Simulation summary

Calculations on the In3Lu(111) surface (Pm-3m, no. 221) (t_film = 7.7 Å) with DFT (LDA) yield a mean distance to the nearest neighbour of 3.104 Å, a distance between the film's outermost nuclei of 5.442 Å and a shortest distance between two atoms of 3.071 Å.
Calculations on the Nb2CN(100) surface (Imm2, no. 44) (t_film = 4.5 Å) with DFT-PBE yield a mean distance to the nearest neighbour of 2.100 Å, a distance between the film's outermost nuclei of 2.786 Å and a shortest distance between two atoms of 2.031 Å.
With DFT-PBE, we obtain for the MnP-type VS(100) surface (t_film = 11.7 Å) a mean distance to the nearest neighbour of 2.322 Å, a distance between the film's outermost nuclei of 11.89 Å and a shortest distance between two atoms of 2.282 Å.
Calculations on the TaAsP(110) surface (C2/m, no. 12) (t_film = 12.3 Å) with DFT-r2SCAN yield a mean distance to the nearest neighbour of 2.536 Å, a distance between the film's outermost nuclei of 11.40 Å and a shortest distance between two atoms of 2.371 Å.
With DFT-PBEsol, we obtain for the (110) surface of Cd2SSe (P4/mmm) (11.0 Å film) a mean distance to the nearest neighbour of 2.682 Å, a distance between the film's outermost nuclei of 8.740 Å and a shortest distance between two atoms of 2.588 Å.
With DFT-PBEsol, we obtain for the Co2Sb(100) surface (P4/nmm, no. 129) (t_film = 5.6 Å) a mean distance to the nearest neighbour of 2.434 Å, a distance between the film's outermost nuclei of 3.853 Å and a shortest distance between two atoms of 2.360 Å.
With DFT-PBE, we obtain for the (110) surface of Ni5Li4Ga (P4/m) (17.5 Å film) a mean distance to the nearest neighbour of 2.451 Å, a distance between the film's outermost nuclei of 17.52 Å and a shortest distance between two atoms of 2.379 Å.
Calculations on the (11-20) surface of ZrVWC2 (R3m) (6.2 Å film) with DFT-PBEsol yield a mean distance to the nearest neighbour of 2.034 Å, a distance between the film's outermost nuclei of 4.870 Å and a shortest distance between two atoms of 1.962 Å.
With DFT-r2SCAN, we obtain for the MoWTaSi6(100) surface (Fmm2, no. 42) (t_film = 4.6 Å) a mean distance to the nearest neighbour of 2.531 Å, a distance between the film's outermost nuclei of 2.647 Å and a shortest distance between two atoms of 2.473 Å.
Calculations on the CuAu2Pt3(100) surface (C2/m, no. 12) (t_film = 4.2 Å) with DFT-PBEsol yield a mean distance to the nearest neighbour of 2.657 Å, a distance between the film's outermost nuclei of 3.002 Å and a shortest distance between two atoms of 2.629 Å.
Calculations on the (10-10) surface of wurtzite AlN (P63mc) (13.6 Å film) with DFT-r2SCAN yield a mean distance to the nearest neighbour of 1.845 Å, a distance between the film's outermost nuclei of 11.55 Å and a shortest distance between two atoms of 1.760 Å.
Calculations on the wurtzite CdS(10-10) surface (P6_3mc, no. 186) (t_film = 14.3 Å) with DFT-PBEsol yield a mean distance to the nearest neighbour of 2.478 Å, a distance between the film's outermost nuclei of 12.31 Å and a shortest distance between two atoms of 2.398 Å.
With DFT-r2SCAN, we obtain for the Ga2InAs3(010) surface (Imm2, no. 44) (t_film = 18.7 Å) a mean distance to the nearest neighbour of 2.474 Å, a distance between the film's outermost nuclei of 17.13 Å and a shortest distance between two atoms of 2.424 Å.
With DFT-PBE, we obtain for the ZrHf3N4(100) surface (Imm2, no. 44) (t_film = 4.7 Å) a mean distance to the nearest neighbour of 2.111 Å, a distance between the film's outermost nuclei of 3.058 Å and a shortest distance between two atoms of 2.051 Å.
Calculations on the (010) surface of NbW (Cmme) (4.6 Å film) with DFT-PBE yield a mean distance to the nearest neighbour of 2.675 Å, a distance between the film's outermost nuclei of 2.282 Å and a shortest distance between two atoms of 2.555 Å.
With DFT-PBEsol, we obtain for the (100) surface of rutile CrO2 (P42/mnm) (11.0 Å film) a mean distance to the nearest neighbour of 1.838 Å, a distance between the film's outermost nuclei of 10.62 Å and a shortest distance between two atoms of 1.757 Å.